Calculated properties

Q: What does r²SCAN+rVV10 give for KAs (P212121)?
A: The energy of formation is -0.59 eV/atom.
In experiments on KAs (P212121), the formation enthalpy is -102.9 kJ/mol (298 K).

Q: What does r²SCANh give for Sr₁₆Y₇Bi₈SiO₄₈ (P-1)?
A: The energy of formation is -2.60 eV/atom.

Task: estimate the r²SCANh result for Bi₈InIr₇O₃₂ (P1).
Answer: energy of formation -0.98 eV/atom

Task: estimate the r²SCAN+rVV10 result for Sc2AlSi2 (P4/mbm) (no spin).
Answer: energy of formation -0.76 eV/atom

Q: What does r²SCAN give for Hf₂TaN₃ (C2/c) (treated as non-magnetic)?
A: The energy of formation is -1.59 eV/atom.

Task: estimate the r²SCAN result for PrLu₈Y₇O₁₆(O₂)₈ (Cm).
Answer: energy of formation -3.19 eV/atom

Q: What does r²SCAN+rVV10 give for BaGaAlSe₄ (P4/nbm)?
A: The energy of formation is -1.39 eV/atom.

Task: estimate the r²SCAN+rVV10 result for CsHf₂I₉ (P2/c).
Answer: energy of formation -1.18 eV/atom

Task: estimate the r²SCAN result for Ti₃V (Immm) (treated as non-magnetic).
Answer: energy of formation 0.14 eV/atom

Task: estimate the r²SCAN result for Sr₁₂Lu₂₃BiO₄₈ (Cm).
Answer: energy of formation -3.52 eV/atom

Task: estimate the r²SCAN+rVV10 result for CsCl-type thallium iodide (Pm-3m).
Answer: energy of formation -0.71 eV/atom
In the lab, TlI (Cmcm) shows a formation enthalpy of -29.6 kcal/mol (single crystal, 298 K).

Q: What does r²SCAN+rVV10 give for K₂AgTaS₄ (Fddd)?
A: The energy of formation is -1.19 eV/atom.

Q: What does r²SCAN+rVV10 give for alphaII-vanadyl phosphate?
A: The energy of formation is -2.48 eV/atom.
Measurements on VO(PO4) (phase not stated) find a formation enthalpy of -1658.5 kJ/mol (298 K).

Q: What does r²SCAN give for ZnMn₂Te₄ (Fd-3m)?
A: The energy of formation is -0.47 eV/atom.

Q: What does r²SCAN give for CaGeO3 wollastonite (P-1)?
A: The energy of formation is -2.51 eV/atom.
As measured, it has a formation enthalpy of -2.6642 eV/atom (triclinic, 298 K).

Q: What does r²SCAN+rVV10 give for Zn2SeS (P-4m2)?
A: The energy of formation is -0.89 eV/atom.

Q: What does r²SCAN+rVV10 give for Y₅TeSe₄ (R-3m)?
A: The energy of formation is -1.94 eV/atom.

Task: estimate the HSE06 result for PbHfO₃ (lead hafnate) (I4/m).
Answer: energy of formation -2.52 eV/atom

Task: estimate the r²SCAN result for ScZr₃₀Sn₁₈Si₅ (R-3m).
Answer: energy of formation -0.72 eV/atom

Q: What does r²SCAN give for Pd3Se2 (R32)?
A: The energy of formation is -0.31 eV/atom.

Task: estimate the r²SCAN result for beta-NiZn (Pm-3m).
Answer: energy of formation -0.24 eV/atom

Task: estimate the r²SCAN+rVV10 result for La8P4S3 (R-3m).
Answer: energy of formation -1.98 eV/atom

Task: estimate the r²SCAN result for CdIn₄As₄S (R3m).
Answer: energy of formation -0.46 eV/atom

Q: What does r²SCAN give for Fe₆Ga₂B (P-62m)?
A: The energy of formation is -0.14 eV/atom.

Q: What does r²SCAN give for NaTa2C3 (P-3m1)?
A: The energy of formation is -0.02 eV/atom.

Task: estimate the r²SCAN result for PbO (lead(II) oxide) (Fm-3m) (treated as non-magnetic).
Answer: energy of formation -1.00 eV/atom
As measured, PbO (phase not stated) has a formation enthalpy of -217.32 kJ/mol (298.15 K).

Q: What does HSEsol give for Pb7Ga16CrTe16Se16 (C2)?
A: The energy of formation is -0.53 eV/atom.

Q: What does r²SCAN+rVV10 give for MgZn3S4 (P-43m)?
A: The energy of formation is -1.13 eV/atom.

Q: What does r²SCAN+rVV10 give for PtMo7Se16 (P1)?
A: The energy of formation is -0.60 eV/atom.

Task: estimate the r²SCAN result for HfZr₁₅O₃₂ (I-42m).
Answer: energy of formation -3.72 eV/atom

Q: What does r²SCAN give for LaAl₁₂ (I4/mmm)?
A: The energy of formation is -0.13 eV/atom.

Task: estimate the r²SCAN+rVV10 result for AuB₂₆N₂₇ (Cm).
Answer: energy of formation -1.23 eV/atom